DFT results

GaAlAsSb (R3m), (11-20) surface, 8.3 Å film by r2SCAN => electron affinity χ 4.09 eV
Ta2VCN2 (P3m1) by PBE => mean atomic volume 10.5 A^3/atom
MgWO4 (I41/amd), (110) facet, film 7.1 angstroms in thickness by PBEsol => average nearest-neighbor distance ⟨dNN⟩ 1.832 Å, distance between the top and bottom atomic planes of the slab 6.684 Å, closest atom–atom distance 1.793 Å
CuSnO2 (P4mm), 2D sheet, layer number N = 1 by LDA => cleaving energy 0.26 J m⁻²
beta-Si3N4, (0001) facet, film 7.3 angstroms in thickness by SCAN => electron affinity χ 3.74 eV; vs expt.: Si3N4 (amorphous): electron affinity 2.1 eV
Na3VO4 (I-42m), (100) surface, 12.5 Å film by HSE06 => calculated energy gap 3.87 eV
MgSiTe3 (R3m), 2D sheet, layer number N = 1 by r2SCAN (remark: doubtful) => work function φ 4.90 eV
Al4SnO8 (C2/m), neutral V_O center (next to 4 Al), 39-atom simulation cell by PBEsol => mean radial shift ⟨Δr⟩ of the defect's first neighbours (negative if inward) -0.035 Å, maximum atomic displacement in the host lattice 0.242 Å
C, Li_C center in a sheet, 1 in every 32 substituted by PBE (remark: doubtful) => work function φ 3.38 eV
Ga2SeS (Cm), sheet, 2 layers by r2SCAN+D3(BJ) (remark: doubtful) => average electron effective mass 0.40 m0
FeNi2 (I4/mmm) by PBE (remark: without LO-TO splitting) => highest phonon wavenumber at q = 0 (without LO–TO splitting) 280 cm^-1
Cd3ZnTe2Se2 (Cmm2) by PBE => mean bond length at the Se site for 4-fold coordination 2.667 Å
InGaAl2N4 (Pm) by PBE => calculated widest gap in the density of states around EF 1.938 eV, calculated gap between the highest occupied and lowest unoccupied levels 1.938 eV
Hf2S (P63/mmc), (10-10) facet, film 5.9 angstroms in thickness by PBEsol => calculated energy gap 0.00 eV
In5As4Sb (I-4m2) by PBEsol (remark: without LO-TO splitting) => highest phonon wavenumber at q = 0 (without LO–TO splitting) 217 cm^-1
CdSiCTe (P3m1) by PBEsol => DOS near EF (about ±0.2 eV) 0.278 states/eV per atom, average vF 3.437 10⁵ m/s